Computed values

monoclinic Bi2InSb3Te9 (Cm), 2D sheet, 1 layer / PBE+D3(BJ) / cleaving energy: 0.46 J m-2
ZrTe5 (Cmcm), sheet, 1 layer / PET-OMat-S+D3(BJ) (machine-learned potential) / cleaving energy: 0.34 J m-2